Calculated properties

With GGA-PBE, we obtain for Na3As-type Rb3As (space group P63/mmc, hexagonal) a cell volume per atom of 44.9 Å^3/atom.

Calculations on CdInGaTe4 (space group P222) with PBEsol+D3(BJ) yield a B_0 of 42 GPa.

Calculations on VMoBr6 (space group P-31m) with RPBE (remark: doubtful: it includes the strain energy of another functional's geometry) yield a heat of formation of -0.72 eV per atom.

With HSE06@PBE, we obtain for In2Sb2S3Te3 (space group Cm, monoclinic) a calculated energy band gap of 0.91 eV.

Calculations on Si5C7 (space group Amm2, orthorhombic) (under an applied pressure of 1 GPa) with SCAN yield a density of states within about 0.4 eV of the Fermi energy of 0.230 states/eV per atom.

Calculations on an isolated sheet of ordered W0.5Mo0.5Se2 with GGA-PBEsol yield a mean nearest-neighbour (NN) spacing of 2.529 Å, a thickness between the outermost atoms of 3.742 Å, a lattice constant a of 3.241 Å, a b lattice parameter of 5.888 Å and a ⟨d⟩ from the Se site to its 3 NNs of 2.554 Å.

With HSE, we obtain for manganese selenide (MnSe) (space group Fm-3m, cubic) a calculated energy band gap of 0.00 eV. As measured, MnSe (NaCl type, Fm-3m) has a band gap of 2.5 eV.

Calculations on Mn2SiTeO7 (space group Cm, monoclinic) with PET-OMat-S (machine-learned potential) yield a cell volume per atom of 12.7 Å^3/atom.

With r²SCAN, we obtain for Ta3VO10 (space group Amm2) (+1.5% shear strain between [001] and [100]) a strain energy of -0.373 meV per atom and a σ_shear of -0.191 GPa.

With r²SCAN, we obtain for hafnium zirconium ruthenium nitride (Hf2ZrRuN4) (space group Pmmm, orthorhombic) a lattice constant a of 3.212 Å, a b lattice parameter of 4.536 Å, a c of 6.192 Å, a theoretical density of 11.14 g cm⁻³, a mean nearest-neighbour (NN) spacing of 2.215 Å and a min. Zr–1NN distance of 2.249 Å.

Calculations on Cu2FeF6 (space group P42/mnm) with PBE+U yield a maximum site-projected spin moment of 4.360 μ_B.

With PET-OMat-S (machine-learned potential), we obtain for antifluorite PbMg2 (under biaxial strain of +1.5% in the (001) plane) a min. optical phonon freq. at Γ (imag. as negative) of 157.0 cm-1.

With RPBE, we obtain for lead indium oxide (Pb2In2O5) (space group Ima2, orthorhombic) an average electron effective mass of 0.43 m₀.

With r²SCAN, we obtain for potassium scandium hafnium oxide (KScHf2O6) (space group Amm2, orthorhombic) (same cell size and shape as KScTi2O6) a mean nearest-neighbour (NN) spacing of 2.010 Å and a ⟨d⟩ from the Hf site to its 6 NNs of 1.978 Å.

With GGA-PBE, we obtain for Sr2BaP2O8 (space group R-3m, rhombohedral) (under biaxial strain of +3% in the (0001) plane) an average electron effective mass of 0.42 m₀.

Calculations on delta′-NbN with GGA-PBE yield a heat of formation of -1.36 eV per atom. When NbN (phase not stated) is measured, the formation enthalpy is -236.4 kJ/mol (298.15 K).